DFT results

With LDA, we obtain for the (110) surface of MgZrZn$_2$ (P4/mmm) (8.7 Å slab) a density of states within about 0.2 eV of the Fermi energy of 0.669 states/eV per atom.
With HSE06, we obtain for the point defect $\mathrm{Te_{Cu}}$ in stannite Cu$_2$CdSnS$_4$ (1 out of 8) (remark: doubtful) a net spin magnetic moment per cell of 0.000 μ_B and a highest spin moment of any atom of 0.001 μ_B.
With r2SCAN, we obtain for NbVW$_2$ (F$\bar{4}$3m) a cell length a of 6.308 Å.
With HSE06, we obtain for the (001) surface of VW$_2$Si$_6$ (C222) (19.3 Å slab) a density of states within about 0.2 eV of the Fermi energy of 0.250 states/eV per atom.
Calculations on the (110) surface of Fe3Ni7 (C2/m) (13.4 Å film) with r2SCAN yield a density of states within about 0.2 eV of the Fermi energy of 0.656 states/eV per atom, a spin polarization P close to the Fermi level of -61.87 % and a highest spin moment of any atom of 3.321 μ_B.
With HSE06, we obtain for the (100) surface of Cd$_5$S$_4$Te (I$\bar{4}$m2) (4.2 Å slab) a mean NN distance of 2.488 Å, a height difference between the highest and lowest nuclei in the film of 4.173 Å and a shortest interatomic distance of 2.453 Å.
Calculations on HgHI (P1) with HSEsol yield a calculated bandgap of 2.31 eV.
Calculations on the point defect $\mathrm{Ga_{W}}$ in WO$_3$ (Pm$\bar{3}$m) (1 out of 8) with LDA (remark: doubtful) yield a net spin magnetic moment per cell of 0.015 μ_B and a highest spin moment of any atom of 0.001 μ_B.
With PBEsol+DMFT, we obtain for the point defect $\mathrm{Sr_{Ba}}$ (site 1 of 2) in Ba$_3$Fe$_2$ZnO$_9$ (P$\bar{3}$m1) (1 out of 6) a highest long-lived on-site d-electron moment in the paramagnetic (PM) phase of 2.990 μ_B and a highest instantaneous on-site magnetic moment of the d electrons of 3.246 μ_B.
Calculations on Fe2Pd4Se3S (Cm) with HSE06 yield a calculated bandgap of 0.00 eV.
Calculations on AuCu$_2$Zn (Pmm2) with HSE06 yield a density of states within about 0.2 eV of the Fermi energy of 0.241 states/eV per atom and a Fermi-surface average of v$_F$ of 11.66 10⁵ m/s.
Calculations on the neutral point defect $\mathrm{C_{i}}$ in TiCoAl$_4$ (Amm2) (36-site supercell) with HSE06 yield a density of states within about 0.4 eV of the Fermi energy of 0.361 states/eV per atom.